Formula; Space group; Case; Functional; Remark; Result
tetragonal Ge3Si2; #141; (001) slab, 20.9 Å film, hydrogen-capped; r2SCAN; -; E_vac − E_CBM 3.79 eV
tetragonal Sc-Co-Ag compound Sc5CoAg4; #123; -; PBEsol; -; bulk elastic modulus 96 GPa
HfSe2 (hafnium selenide); -; isolated sheet; vdW-DF3-opt1; -; E_vac − E_CBM 5.09 eV
orthorhombic CN; #58; Ni atom occupying a N lattice site, 1 in 24; TM; doubtful: it includes the strain energy of another functional's geometry; ΔE_sub 4.15 eV
orthorhombic Hf2TaMoSi2 (hafnium tantalum molybdenum silicide); #31; (100) slab, 7.0 Å film; r2SCAN; -; surface energy per unit area 2.82 J/m^2
UGeTe; I4/mmm; (100) surface, 8.1 Å film; LDA; -; work function Φ 4.30 eV
monoclinic Hf2NbVN4 (hafnium niobium vanadium nitride); #8; (010) slab, 6.2 Å film; rMS-RPBEl; doubtful: it includes the strain energy of another functional's geometry; surface energy per unit area 2.47 J/m^2
monoclinic SScSe; #4; -; r2SCAN; doubtful: the cell's symmetry or starting geometry may have kept it from a lower structure; density of states within about 0.2 eV of the Fermi energy 0.000 states/eV per atom
orthorhombic CGe7; #25; Mn atom occupying a Ge lattice site (site 1 of 5), 1 in 56; r2SCAN; -; "density of states within about 0.4 eV of the Fermi energy 0.083 states/eV per atom; degree of spin polarisation around E_F 22.04 %; net spin magnetic moment per cell 3.364 μ_B; maximum site-projected spin moment 3.692 μ_B"
trigonal Mg-Pt-In compound Mg6PtIn2; #157; Cd atom occupying an In lattice site, 1 in 12; rev-vdW-DF2; -; density of states within about 0.4 eV of the Fermi energy 0.344 states/eV per atom
RbMgIrCl6; P312; neutral Kr interstitial, 27-atom cell; PBEsol; -; "calculated largest energy gap near the Fermi level 2.135 eV; calculated E_gap (HOMO-LUMO) 2.135 eV"
tetragonal Y4Ga2N (yttrium gallium nitride); #139; (001) slab, 22.3 Å film; vdW-DF3-opt2; -; density of states within about 0.2 eV of the Fermi energy 0.511 states/eV per atom
tetragonal Zr-Co-Al compound Zr2Co2Al; #127; neutral interstitial O atom, 30-atom cell; SG4; -; density of states within about 0.4 eV of the Fermi energy 0.844 states/eV per atom
UV2O6; P-31m; Fe substituting for V, 1 in 6; PBEsol; doubtful; "density of states within about 0.4 eV of the Fermi energy 0.848 states/eV per atom; degree of spin polarisation around E_F 54.73 %"
InSnTe; R-3m; sheet, 2 layers; HSEsol; -; IP 5.10 eV
tetragonal Ag-In compound Ag4In; #87; -; r2SCAN; -; calculated bandgap 0.00 eV
Ca2AgTeO6; P1; neutral Ag interstitial, 30-atom cell, from the pure elements; PBEsol; -; defect formation enthalpy ΔH_f 0.82 eV
orthorhombic Mg-Hf-Zr-Ni compound Mg3Hf2ZrNi3; #38; -; HSE06; -; average volume per atom 17.0 Å3/atom
Zn6STe5; Pm; Al substituting for Zn (site 5 of 6), 1 in 12; PBEsol; -; ΔE_sub 1.03 eV
tetragonal BaIrRhP2 (barium iridium rhodium phosphide); #119; -; r2SCAN; -; average volume per atom 19.9 Å3/atom
cubic Zr-Rh-Zn-In compound ZrRhZnIn; #216; -; r2SCAN; -; average volume per atom 17.2 Å3/atom
YSc4Pd5; P4/mmm; (110) surface, 4.7 Å film; HSE06; -; density of states within about 0.2 eV of the Fermi energy 0.582 states/eV per atom
trigonal Au-Cu-In-Sn compound Au2Cu3InSn6; #164; -; HSE06; -; density of states within about 0.4 eV of the Fermi energy 0.345 states/eV per atom
CoSb2-type IrN2; -; -; r2SCAN; -; "cell parameter a 4.837 Å; lattice parameter b 4.899 Å; c-axis lattice parameter 4.877 Å"
tetragonal ZrNi2Si2 (zirconium nickel silicide); #129; (100) slab, 5.7 Å film; r2SCAN; -; density of states within about 0.2 eV of the Fermi energy 0.575 states/eV per atom
Fe5Al4Si; P4/mmm; -; HSE06; -; total magnetic moment per atom 0.28 μB per atom
orthorhombic Hf2TiN (hafnium titanium nitride); #71; -; r2SCAN; -; average volume per atom 16.2 Å3/atom
hexagonal V-Pd compound V3Pd4; #191; neutral Pd on the vanadium site, 28-atom cell, Pd-rich; HSE06; doubtful: it includes the strain energy of another functional's geometry; defect formation enthalpy ΔH_f -0.50 eV
trigonal In7GaSe8 (indium gallium selenide); #156; neutral In monovacancy (site 7 of 7), 48-atom cell, from the pure elements; LDA; doubtful: it includes the strain energy of another functional's geometry; defect formation enthalpy ΔH_f 2.54 eV
Zr4NiCu; I422; (100) surface, 9.8 Å film; r2SCAN; doubtful: the average over energy may be far from the value at the Fermi level itself, and can even change the other way; density of states within about 0.2 eV of the Fermi energy 1.136 states/eV per atom
TiS3; P21/m; Pd substituting for Ti, 1 in 8; r2SCAN; doubtful: it includes the strain energy of another functional's geometry; ΔE_sub 4.71 eV
monoclinic Mo3S5Te; #8; isolated sheet, 2 layers; HSE06+D3; -; calculated bandgap 1.37 eV